## gas-phase dissociation Al(NEt2)3⁺ → Al(NEt2)2 + NEt2⁺ (rearranged)
ωB97M-V//ωB97X-D3(BJ) results
remark: not checked against measurements
energy change on dissociation at 0 K: 2.10 eV

## Ru(0001)-(2×2)-O (0.25 ML, hcp sites) after adsorption of 11.9 Cl/nm², 1.01 nm^2 surface supercell
rev-vdW-DF2//r2SCAN+rVV10 results
remark: a rebuilt layer, which a real surface needn't reach; r2SCAN+rVV10 missed its lab check on level shifts
work function (WF): 6.49 eV
ΔWF vs. unmodified surface: 1.05 eV

## bare Ir(111), N atom (bonded to 2 C, and to Ir of the surface) of intact adsorbed pyridine, coverage 0.98 per nm²
PBEsol ΔSCF on r2SCAN+rVV10 geometries results
remark: its lab check passed, but had no case like this
N 1s XPS peak position on a Fermi-referenced binding-energy scale calibrated with one measured line: 397.91 eV

## SiH2I2 adsorbed on a free monolayer of h-BN, coverage 0.74 per nm², intact
r2SCAN+rVV10 results
remark: not checked against measurements
binding energy to the surface (negative if bound): -0.39 eV

## the gas-phase dissociation GeMe3(Me-amd)⁺ → GeMe2(Me-amd) + CH3⁺, Me-amd: N,N'-dimethylacetamidinato
ωB97M-V//ωB97X-D3(BJ) results
remark: not checked against measurements
energy change on dissociation at 0 K: 5.96 eV

## gas-phase dissociation iPrCpH⁺ → iPrCp⁺ (rearranged) + H, parent molecule: 1-isopropylcyclopentadiene
ωB97M-V//ωB97X-D3(BJ) results
remark: not checked against measurements
energy change on dissociation at 0 K: 2.69 eV

## Xe + Ba system (two neutral atoms in free space), lowest state found, positive when the dipole vector (− to +) points toward Ba
scalar-relativistic r2SCAN results
dipole moment with the atoms 0.35 Å apart: -0.97 D
dipole moment with the atoms 0.4 Å apart: 0.59 D
dipole moment with the atoms 0.45 Å apart: 0.82 D
dipole moment with the atoms 0.5 Å apart: -0.25 D
dipole moment with the atoms 0.6 Å apart: 0.41 D
dipole moment with the atoms 0.7 Å apart: -0.83 D

## MeSO3H adsorbed on hydroxylated α-Al2O3(0001), with 15.3 bridging OH per nm², coverage 0.73 per nm², reacted: split into CH3SO3 (unbound) and H (on O), 1 O-H bond opened
r2SCAN+rVV10 results
remark: not checked against measurements; other products may be lower
reactive adsorption energy relative to the gas-phase molecule (negative = exothermic): -1.52 eV

## amorphous InGaZnO4 quenched at 3 K/ps, Zn atom (bonded to 3 O and 1 H; to 4 O without the defect; 1.69 Å from the defect) at an O vacancy holding one H (charge +1; as H on metal; the missing O was bonded to 2 Ga and 2 Zn; nearest metals Zn at 1.6 Å, Zn at 2.2 Å, Ga at 2.3 Å, Ga at 2.6 Å and Ga at 3.5 Å)
HSE06 on r2SCAN geometries results
remark: such values missed their lab check; a learned potential made the glass
⁶⁷Zn quadrupole coupling C_Q (eQV_zz/h): 18.8 MHz

## an isolated pair of neutral Sr atoms, lowest electronic state found, relative to the separate atoms
scalar-relativistic LDA results
remark: not checked against measurements
interaction energy ΔE_int at 0.3 Å: 9100.3 eV
interaction energy ΔE_int at 0.35 Å: 6078.6 eV
interaction energy ΔE_int at 0.4 Å: 4236.7 eV
interaction energy ΔE_int at 0.45 Å: 3090.0 eV
interaction energy ΔE_int at 0.5 Å: 2255.3 eV
interaction energy ΔE_int at 0.6 Å: 1215.5 eV

## dissociative electron ionisation of an isolated WO2(OH)2 molecule into WO2(OH)⁺, neutral OH and 2 outgoing electrons
B2GP-PLYP-D3(BJ)//ωB97X-D3(BJ) results
remark: not checked against measurements
thermodynamic threshold energy at 0 K: 14.09 eV

## gas-phase reaction GeF → Ge + F
a collision-limit estimate on PBE0-D3(BJ) results
remark: not checked against measurements
upper-bound log10 k(p→∞) at 200 °C, with k in s⁻¹: -40.1
upper-bound log10 k(p→∞) at 300 °C, with k in s⁻¹: -30.4
upper-bound log10 k(p→∞) at 400 °C, with k in s⁻¹: -23.7

## reactant complex of the gas-phase reaction CH3C(O)OH + Si(OCH3)(OSiH3)3 → CH3OH + Si(OSiH3)3(OC(O)(CH3)), singlet; second reactant: a molecular model of a methoxy group; surface modeled: silica
PBE0-D3(BJ)//ωB97X-D3(BJ) results
remark: not checked against measurements
298 K enthalpy referenced to the isolated reactants: -44.0 kJ mol⁻¹

## amorphous phase of In-Ga-Zn-O with 2:2:1 cation stoichiometry, O atom (bonded to 1 In and 2 Ga; 2.80 Å from the defect) at interstitial H (charge -1; as a hydroxyl; nearest metals Ga at 2.4 Å, In at 2.6 Å, In at 2.6 Å, In at 2.6 Å and In at 2.9 Å)
LAK on r2SCAN geometries results
remark: such values missed their lab check; a learned potential made the glass; it may ionize in a larger cell; metals trap two of the electrons, and in HSE06 such forms are almost never as stable as charge +1
¹⁷O quadrupole coupling constant (C_Q): 4.35 MHz

## the reaction H2* + F* → HF* + H* on Al-terminated Al3Ti(110)
RPBE//rev-vdW-DF2 results
remark: not checked against measurements
reaction energy relative to isolated adsorbed species, without coadsorbate interactions: 1.11 eV

## amorphous In-Ga oxide (In:Ga = 3:1), O atom (bonded to 3 In; to 4 In without the defect; 3.12 Å from the defect) at interstitial H (charge -1; as H on metal; nearest metals In at 1.7 Å, Ga at 2.3 Å, In at 3.0 Å, Ga at 3.2 Å and Ga at 3.2 Å)
LAK on r2SCAN geometries results
remark: such values missed their lab check; a learned potential made the glass; the structure isn't a minimum in HSE06; usually not the lowest form at this charge; includes a lasting rearrangement of the glass
¹⁷O quadrupole coupling constant (C_Q): 2.73 MHz

## reaction OH* → H* + O* on Sc/Si-terminated ScSi(010) (axes c < a < b)
optB88-vdW//rev-vdW-DF2 results
remark: not checked against measurements; the program warned about an electronic state
reaction energy relative to isolated adsorbed species, without coadsorbate interactions: -0.24 eV

## gas-phase oxidative addition Ru(C2H5)Cp(CO) + CH3CH2I → Ru(C2H5)2CpI(CO)
r2SCAN-D4//ωB97X-D3(BJ) results
remark: the same calculation in ωB97M-V missed its lab check on activation energies; backside and radical paths weren't searched
ΔH‡ (298 K, singlet path, vs. separated reactants): 80.2 kJ mol⁻¹

## gas-phase dissociative electron attachment e⁻ + HfCp2(OMe) → HfCp(OMe)⁻ + Cp
r2SCAN-D4//ωB97X-D3(BJ) results
remark: not checked against measurements
thermodynamic threshold energy at 0 K: 4.03 eV

## Br + Sn system (two neutral atoms in free space), lowest state found, impact parameter b = 0, vs. Ecm
scalar-relativistic LDA results
remark: not checked against measurements
minimum interatomic separation R_min in a collision at 1 eV: 1.871 angstrom
minimum interatomic separation R_min in a collision at 3 eV: 1.805 angstrom
minimum interatomic separation R_min in a collision at 10 eV: 1.654 angstrom
minimum interatomic separation R_min in a collision at 30 eV: 1.441 angstrom
minimum interatomic separation R_min in a collision at 100 eV: 1.159 angstrom
minimum interatomic separation R_min in a collision at 300 eV: 0.914 angstrom

## amorphous HfO2 with 6.7 OH per nm², dichlorobis(cyclopentadienyl)hafnium adsorbed on a full inhibitor layer of (dimethylamino)trimethylsilane (bound by SiMe3(NMe2) + H* → SiC3H9* + C2H7N; 2.5 per nm²), less one molecule per cell,, 1.19 nm² cell
r2SCAN+rVV10 results
remark: one patch of a glass that a learned potential made
d(Cl_ads–H_surf), shortest: 2.44 angstrom
Δz of the precursor's Hf from the undisturbed layer's top heavy atom, positive above it: -0.7 angstrom
net charge of the adsorbed molecule by Bader charge analysis: 0.01 e

## Ge(110):H (1 H per top Ge), etch step (*Ge)(*GeH)2GeH + HBr(g) → (*Ge)(*GeH)GeHBr + *GeH2 (HBr breaking the Ge-Ge chain bond), supercell cross-section 1.36 nm²
RPBE//r2SCAN+rVV10 results
remark: not checked against measurements
pre-reaction adsorption energy (negative = favorable): 0.04 eV
relative energy of the product (separated reactants = 0): 0.85 eV

## an isolated pair of neutral Cd and W atoms, lowest electronic state found, relative to the separate atoms
scalar-relativistic LDA results
remark: not checked against measurements
interaction energy ΔE_int at 0.4 Å: 7909.4 eV
interaction energy ΔE_int at 0.45 Å: 5455.0 eV
interaction energy ΔE_int at 0.5 Å: 3862.7 eV
interaction energy ΔE_int at 0.6 Å: 2090.8 eV
interaction energy ΔE_int at 0.7 Å: 1195.4 eV
interaction energy ΔE_int at 0.8 Å: 698.2 eV

## C in Fd-3m, B on a lattice site complexed with Be on a lattice site, charge 0, nearly C3v symmetry, atom: the defect's B, with 3 C and 1 Be as neighbours
PBEsol at r2SCAN's lattice results
Einstein wavenumber ν̃_E in the stiffest direction with the remaining atoms held fixed: 1017 cm⁻¹

## gaseous HfClBr2, name: dibromochlorohafnium
B2GP-PLYP-D3(BJ)//ωB97X-D3(BJ) results
remark: not checked against measurements
VIE: 7.82 eV
ionization energy (adiabatic): 7.59 eV
E(neutral) − E(anion) with both at the neutral equilibrium geometry: 1.32 eV
adiabatic electron affinity EA_ad: 1.35 eV
VDE (anion): 1.45 eV

## gas-phase negative ion formation via e⁻ + YF2 → YF + F⁻
ωB97M-V//ωB97X-D3(BJ) results
remark: not checked against measurements
thermodynamic threshold energy at 0 K: 2.87 eV

## the aqueous cleavage of the Ge-Si bond of Ge(OH)3-SiH3 (a cluster model of SiGe) by HF2⁻, 3 further explicit waters, etchant at 1 mol/L, associative path
B3LYP-D4/C-PCM results
remark: this method missed its lab check; ωB97M-V's barriers for Ge and SiGe are far above those from measured etch rates
rise in G at 25 °C evaluated between the same two points as the ωB97M-V barrier: 166.0 kJ mol⁻¹

## Sc(cyclo[CCHCHCHCH])(Me-amd)Cp adsorbed on Al/Sc-terminated Al3Sc(111), Me-amd: N,N'-dimethylacetamidinate
rev-vdW-DF2 results
length of the longest C-N bond within the adsorbed species: 1.47 angstrom
length of the longest Sc-C bond within the adsorbed species: 2.61 angstrom
maximum C–C bond distance in the adsorbate: 1.50 angstrom

## dissociative electron ionisation of an isolated SnCl3(O2CH) molecule into SnCl3⁺, neutral O2CH and 2 outgoing electrons
PBE0-D3(BJ)//ωB97X-D3(BJ) results
remark: not checked against measurements
thermodynamic threshold energy at 0 K: 12.07 eV

## V_O in amorphous In-Zn-O (In:Zn = 1:2 at. ratio), number of atoms: 156, sample index: 7
HISS + transition-state theory with r2SCAN prefactors results
remark: a learned potential made the glass; not checked against measurements; the highest saddle's energy is only estimated
log D (base 10, D in cm²/s) for the +2 charge state at 100 °C: -18.2
log D (base 10, D in cm²/s) for the +2 charge state at 200 °C: -14.7
log D (base 10, D in cm²/s) for the +2 charge state at 300 °C: -12.4
log D (base 10, D in cm²/s) for the +2 charge state at 400 °C: -10.8

## a-SiO2 with an OH site density of 4.1 sites/nm², dichlorobis(cyclopentadienyl)hafnium adsorbed on a full inhibitor layer of (dimethylamino)trimethylsilane (bound by SiMe3(NMe2) + H* → SiC3H9* + C2H7N; 2.8 per nm²), less one molecule per cell,, simulation cell cross-section 1.45 nm²
transition-state theory on optB88-vdW//r2SCAN+rVV10 results
remark: not checked against measurements; one patch of a glass that a learned potential made; the slab has a lower form; with estimated vibrations
kB T² d ln k_des/dT for molecular desorption at 250 °C: 1.00 eV
150 °C rate constant for desorption as the intact molecule, as log10(k/s⁻¹): 5.7
250 °C rate constant for desorption as the intact molecule, as log10(k/s⁻¹): 8.0
350 °C rate constant for desorption as the intact molecule, as log10(k/s⁻¹): 9.6

## OH-terminated anatase TiO2(001) with 4.7 terminal OH groups per nm², reaction O-TiCl3* + H2O → O-TiCl2(OH)* + HCl (co-reactant's ligand exchange; following O-H* + TiCl4 → O-TiCl3* + HCl; the grafted Ti is bonded to one O and one OH of the surface), periodic surface cell, 1.28 nm²
HSE06-D3(BJ)//r2SCAN+rVV10 results
remark: not checked against measurements; other bonds change too
E_rxn (separated products vs. separated reactants): -0.07 eV